Formula, Functional, Remark, "Harmonic ΔG_ads at 200 °C, 10 Pa [eV]", "Harmonic ΔG_ads at 300 °C, 10 Pa [eV]", "Harmonic ΔG_ads at 400 °C, 10 Pa [eV]"
MoO2/Mo(110), rev-vdW-DF2, "this method missed its lab check on binding energies; some starts fell apart, so it may be short-lived", -4.90, -4.61, -4.32